{"compound": "BaFe2H6", "space_group": "P6/mmm, hexagonal", "method": "PET-OMat-S (machine-learned potential)", "lowest optical phonon frequency at Γ (imaginary shown as negative) [cm^-1]": 87.97}
{"compound": "Fe2Al", "space_group": "P-3m1", "method": "PBEsol", "lowest optical phonon frequency at Γ (imaginary shown as negative) [cm^-1]": 196.3}
{"compound": "Sn2TeS6", "space_group": "P-31m", "method": "rVV10", "lowest optical phonon frequency at Γ (imaginary shown as negative) [cm^-1]": 61.12}
{"compound": "NbMoN", "space_group": "P3m1, trigonal", "method": "PBEsol", "lowest optical phonon frequency at Γ (imaginary shown as negative) [cm^-1]": 130.3}
{"compound": "Rh3Co7", "space_group": "Amm2, orthorhombic", "method": "r2SCAN", "lowest optical phonon frequency at Γ (imaginary shown as negative) [cm^-1]": 127.9}
{"compound": "BeTl2GeTe4", "space_group": "I-42m", "method": "PET-OMat-S (machine-learned potential)", "lowest optical phonon frequency at Γ (imaginary shown as negative) [cm^-1]": 10.63}
{"compound": "AuCuIn4", "space_group": "P4/mmm, tetragonal", "method": "PBEsol", "lowest optical phonon frequency at Γ (imaginary shown as negative) [cm^-1]": 67.26}
{"compound": "Ba2IrO6", "space_group": "Fm-3m, cubic", "method": "PBEsol", "lowest optical phonon frequency at Γ (imaginary shown as negative) [cm^-1]": 40.47}
{"compound": "Pd3Au2In2Sn", "space_group": "R3m, rhombohedral", "method": "PBEsol", "lowest optical phonon frequency at Γ (imaginary shown as negative) [cm^-1]": 39.56}
{"compound": "RbMgCrF6", "space_group": "P312", "method": "PBEsol", "lowest optical phonon frequency at Γ (imaginary shown as negative) [cm^-1]": 76.54}
{"compound": "ordered Mg0.5Hg0.5Te", "space_group": "I-42d, tetragonal", "method": "PBEsol", "lowest optical phonon frequency at Γ (imaginary shown as negative) [cm^-1]": 25.54}
{"compound": "Ca2WO5", "space_group": "C2, monoclinic", "method": "PBEsol", "lowest optical phonon frequency at Γ (imaginary shown as negative) [cm^-1]": 152.9}
{"compound": "MgIrZn2", "space_group": "I4/mmm, tetragonal", "method": "PBEsol", "lowest optical phonon frequency at Γ (imaginary shown as negative) [cm^-1]": 128.0}
{"compound": "IrBiS", "space_group": "Pca2_1, orthorhombic", "method": "SevenNet-l3i5+D3(BJ) (machine-learned potential)", "lowest optical phonon frequency at Γ (imaginary shown as negative) [cm^-1]": 67.67}
{"compound": "SrCuMnSe3", "space_group": "Cmcm, orthorhombic", "method": "MACE-MPA-0 (machine-learned potential)", "lowest optical phonon frequency at Γ (imaginary shown as negative) [cm^-1]": 35.64}
{"compound": "Ta4FeRh", "space_group": "P4/mcc, tetragonal", "method": "PBEsol", "lowest optical phonon frequency at Γ (imaginary shown as negative) [cm^-1]": 75.46}
{"compound": "SrZn2InGa", "space_group": "Imm2, orthorhombic", "method": "PBEsol", "lowest optical phonon frequency at Γ (imaginary shown as negative) [cm^-1]": 73.57}
{"compound": "ordered Ba0.5Sr1.5Zn", "space_group": "C2/m, monoclinic", "method": "PBEsol", "lowest optical phonon frequency at Γ (imaginary shown as negative) [cm^-1]": 29.53}
{"compound": "SrMg5In6", "space_group": "Cmmm", "method": "PBEsol", "lowest optical phonon frequency at Γ (imaginary shown as negative) [cm^-1]": 42.05}
{"compound": "ScAlO3", "space_group": "P21/m", "method": "PBEsol", "lowest optical phonon frequency at Γ (imaginary shown as negative) [cm^-1]": 121.7}
{"compound": "Sc3Cu2Al", "space_group": "P4/mmm, tetragonal", "method": "PBEsol", "lowest optical phonon frequency at Γ (imaginary shown as negative) [cm^-1]": 98.78}
{"compound": "Cs2PbZn2S4", "space_group": "C2/m", "method": "PBEsol", "lowest optical phonon frequency at Γ (imaginary shown as negative) [cm^-1]": 44.35}
{"compound": "Ba2Mg6In", "space_group": "C2/m", "method": "PBEsol", "lowest optical phonon frequency at Γ (imaginary shown as negative) [cm^-1]": 54.08}
{"compound": "ScPd5Zn4", "space_group": "P4/mmm, tetragonal", "method": "PBEsol", "lowest optical phonon frequency at Γ (imaginary shown as negative) [cm^-1]": 58.01}